formula	symmetry	method	result	experiment
F₆MgMn	R3̄	r²SCAN+U	density 3.43 g/cm³; energy above competing phases -94 meV/atom	density 3.39 g/cm³ (LiSbF6 type, X-ray density)
Cr₂O₆Ti	P4₂/mnm	DFT (PBE)	density 4.59 g/cm³; energy above competing phases 52 meV/atom; cohesive energy 5.82 eV/atom; states at Fermi level 0.37 per eV per atom	-
HfZr2O6	C2/c	r2SCAN meta-GGA	density 7.51 g/cm³; energy above competing phases 34 meV/atom; cohesive energy 7.59 eV/atom	-
Fe(OH)Cl₂·H₂O	P1	r²SCAN+rVV10	density 2.68 g/cm³; energy above competing phases 18 meV/atom; cohesive energy 3.69 eV/atom	-